[RPBE] (001) NbRh3Ga2 surface (P21/m): energy of adsorption of OH (GGA-RPBE) = 0.47 eV
[RPBE] (111) Hg2Ru2O7 pyrochlore surface, slab: large: energy of adsorption of OH (GGA-RPBE) = 0.58 eV, energy of adsorption of OOH (GGA-RPBE) = 3.64 eV, RPBE adsorption energy difference (OH minus OOH) = -3.05 eV
[RPBE] CsRbAg2PdTe3 (P21/m), (001) surface, slab: large (remark: relaxed again to a c axis 9% longer than its try's): energy of adsorption of OH (GGA-RPBE) = 0.82 eV, energy of adsorption of H2O (GGA-RPBE) = -0.37 eV, RPBE adsorption energy difference (OH minus H2O) = 1.20 eV
[RPBE] (001) Au4Ga2Ge7 surface (Amm2): energy of adsorption of OH (GGA-RPBE) = 1.08 eV
[RPBE] Zr2CO (Fd-3m), (100) surface, slab: large: energy of adsorption of OH (GGA-RPBE) = -1.60 eV
[RPBE] (10-14) calcite-type chromium orthoborate surface, slab: large: energy of adsorption of OH (GGA-RPBE) = 0.51 eV
[RPBE] WPd2Ag (P63/mmc), (0001) surface: energy of adsorption of OH (GGA-RPBE) = 0.63 eV
[RPBE] (111) Hg2Pd2O7 surface (Fd-3m), slab: large: energy of adsorption of OH (GGA-RPBE) = 1.54 eV